DFT results

Formula	System	Method	Remark	Result
HBr bound to hydroxylated bixbyite-phase Y2O3(111), areal density of bridging OH 3.1/nm²	coverage 0.52 per nm², intact	r²SCAN+rVV10	at best metastable, as a reacted form is lower in r2SCAN+rVV10	total Bader charge summed over the adsorbate atoms, net of nuclear charge -0.01 e; shift in the local vacuum level above the surface upon adsorption -0.12 eV
Cu(acac)2 adsorbed on α-cristobalite SiO2(101) with 4.9 single silanols per nm²	coverage 0.61 per nm², intact	r²SCAN+rVV10	-	total Bader charge summed over the adsorbate atoms, net of nuclear charge 0.10 e; shift in the local vacuum level above the surface upon adsorption -0.74 eV; adsorbate spin magnetic moment from Hirshfeld partitioning (absolute value) 0.99 Bohr magnetons
TiF4 adsorbed on bare RuAl(110)	coverage 1.00 per nm², intact	r²SCAN+rVV10	-	total Bader charge summed over the adsorbate atoms, net of nuclear charge -1.01 e; ΔΦ_ads 0.57 eV
CH2CCH on the (111) surface of iridium	-	rev-vdW-DF2	-	q_Bader(ads) -0.32 e; Δφ on adsorption at 1.03 nm² per adsorbate -0.55 eV; upper end of the adsorbate's harmonic vibrational spectrum 3036 cm^-1
MoF6 on unpassivated, bare W(110)	coverage 0.88 per nm², intact	r²SCAN+rVV10	partly dissociated, with a bond stretched by over 18%; at best metastable, as a reacted form is lower in r2SCAN+rVV10	total Bader charge summed over the adsorbate atoms, net of nuclear charge -1.71 e; ΔΦ_ads 0.96 eV; adsorbate spin magnetic moment from Hirshfeld partitioning (absolute value) 1.22 Bohr magnetons
TiHBr3 adsorbate on Al3Ti(110), Al-terminated	-	rev-vdW-DF2	-	q_Bader(ads) -1.55 e; Δφ on adsorption at 1.4 nm² per adsorbate 0.28 eV; upper end of the adsorbate's harmonic vibrational spectrum 1334 cm^-1
CH3CNCH2 on the mixed cobalt/silicon-terminated CoSi2 (110) surface	-	rev-vdW-DF2	-	q_Bader(ads) -1.22 e; Δφ on adsorption at 1.21 nm² per adsorbate -0.58 eV; upper end of the adsorbate's harmonic vibrational spectrum 3044 cm^-1
Ni(acac)2 adsorbed on Al/Ni-terminated NiAl(110) precovered with 2.4 CH3 per nm²	1.64 nm² cell, acac: acetylacetonate	rev-vdW-DF2	-	q_Bader(ads) -0.99 e; work-function difference between the surface with and without the adsorbate -0.73 eV; upper end of the adsorbate's harmonic vibrational spectrum 3096 cm^-1